First-principles data

Task: estimate the CAM-B3LYP result for NaSr3RuO6 (space group R-3c) (remark: not the ground state).
Answer: calculated largest energy gap near the Fermi level 5.641 eV, calculated highest occupied to lowest unoccupied eigenvalue gap 5.641 eV and max. atomic spin moment ms 1.907 μB

Task: estimate the BEEF-vdW result for a film, in (110) orientation, of MgAgBi (film thickness ~12 Å).
Answer: calculated band gap 0.00 eV

Task: estimate the PBEsol result for SnPbGe4Si10 (space group Amm2).
Answer: energy at which optical absorption first reaches 10 per micrometre 1.696 eV, 589 nm reflectivity 48.91 %, refractive index at a wavelength of 589 nm 5.316, imaginary part of the refractive index at 589 nm 1.314, refractive index at a wavelength of 193 nm 0.772 and imaginary part of the refractive index at 193 nm 2.418

Task: estimate the PBEsol result for Se(Sb) (site 2 of 2) in monoclinic Ga4As3Sb (space group Cm) (substitution level 1/6).
Answer: ΔE_sub -0.40 eV

Task: estimate the rev-vdW-DF2 result for Te(Zr)^{×} in trigonal ZrPt2S2Te4 (space group P3m1) (36-site supercell).
Answer: DOS near EF (about ±0.4 eV) 0.431 states/eV per atom

Task: estimate the optB86b-vdW result for a two-dimensional structure of monoclinic SnPtS2Se2 (space group Cm) (thickness of 4 layers) (remark: doubtful).
Answer: WF 4.74 eV

Q: What does vdW-DF-cx give for a (100) slab of orthorhombic Cd4HgS4Te (space group Imm2) (thickness t = 4.2 Å)?
A: The calculated band gap is 1.60 eV.

Task: estimate the PET-MAD-S 1.6 (machine-learned potential) result for monoclinic YSc3GeBiTe2 (space group Pm).
Answer: B0 60 GPa

In the lab, bulk RuP4 (r, CdP4 type, P21/c) shows a band gap of 0.38 eV (powder, 300 to 500 K, thermal gap, twice the resistivity activation energy, resistivity vs temperature).
Q: What does PBEsol give for a (010) slab of alpha-RuP4 (space group P2_1/c) (thickness t = 9.3 Å)?
A: The calculated minimum direct band gap is 0.370 eV.

Q: What does HSE12 give for Br(I) (2-fold site) in a sheet of ScOI (12.5% Br-doped)?
A: The calculated largest energy gap near the Fermi level is 3.457 eV and the calculated highest occupied to lowest unoccupied eigenvalue gap is 3.457 eV.

Q: What does LDA give for hexagonal MnNiP (space group P-62m)?
A: The DOS near EF (about ±0.4 eV) is 0.754 states/eV per atom, the near-EF spin polarization is -35.85 % and the max. atomic spin moment ms is 2.088 μB.

Task: estimate the vdW-DF-cx result for a (11-20) slab of rhombohedral LiMgH3 (space group R-3) (thickness t = 7.4 Å).
Answer: ionization energy 5.26 eV

Q: What does rMS-RPBEl give for V(W)^{×} (site 2 of 3) in monoclinic NbW3S3Se5 (space group Cm) (24-site supercell) (remark: doubtful: the cell, or its vacuum, may be too small for this result)?
A: The DOS near EF (about ±0.4 eV) is 0.150 states/eV per atom.

Task: estimate the PBEsol result for hexagonal HfN (space group P6_3/mmc).
Answer: DOS near EF (about ±0.2 eV) 0.258 states/eV per atom

Task: estimate the rev-vdW-DF2 result for hexagonal Pt2Sn3 (space group P6_3/mmc).
Answer: DOS near EF (about ±0.4 eV) 0.365 states/eV per atom

Q: What does r²SCAN give for V(Ga)^{×} (site 6 of 7) in triclinic Ga7N2P3As2 (space group P1) (28-atom cell, chemical potentials of the pure elements)?
A: The E_f is 4.29 eV.